[rev-vdW-DF2] Co(CO)₄* dissociation to Co(CO)₃* and CO* on the Si-terminated CoSi₂(111) surface at a precoverage of 5.4 I nm⁻², supercell area of 1.12 nm² (remark: the barrier may be too high, as the path starts above the reactants' lowest state): Co-C distance in the transition state (breaking bond) = 2.23 Å, magnitude of the transition state's imaginary frequency (rigid slab) = 61 cm-1, net Bader charge on the adsorbate in the transition state = -1.68 e, zero-point correction to the forward barrier = -0.04 eV